Simulation summary

Compound	Method	Remark	Reaction enthalpy at 298 K [kJ/mol]
gas-phase reaction Si(CH3)3(OCH(CH2N(CH3)2)(CH3)) → CH3CHCHN(CH3)CH3 + Si(CH3)3(OH)	rev-vdW-DF2//PBE0-D3(BJ)	not checked against measurements	29.7